glassy germanium-arsenic-selenium-sulfur (50 at.% Ge, 12 at.% As, 16 at.% Se and 22 at.% S) by DFT-r2SCAN (remark: a learned potential made the glass) → static dielectric constant 17.6
amorphous Ta50Pb45Ti5 oxide by DFT-r2SCAN (remark: a learned potential made the glass) → static dielectric constant 21.6
glassy Ga-Si-W-Zn-O (cation ratio Ga:Si:W:Zn = 30:30:20:20) by DFT-r2SCAN (remark: a learned potential made the glass) → static dielectric constant 7.18
glassy Si21.7B18.5O37.1N22.7 by DFT-r2SCAN (remark: a learned potential made the glass) → static dielectric constant 4.73
amorphous Hf60Y34Si6 oxide by DFT-r2SCAN (remark: a learned potential made the glass) → static dielectric constant 19.7
glassy B0.423C0.154N0.423:H (48 at.% H, mass density 1.651 g cm⁻³) by DFT-r2SCAN (remark: a learned potential made the glass) → static dielectric constant 4.47
glassy arsenic-selenium-sulfur (17 at.% As, 63 at.% Se and 20 at.% S) by DFT-r2SCAN (remark: a learned potential made the glass) → static dielectric constant 8.27
amorphous Zn48Ge26W20In6 oxide by DFT-r2SCAN (remark: a learned potential made the glass) → static dielectric constant 10.5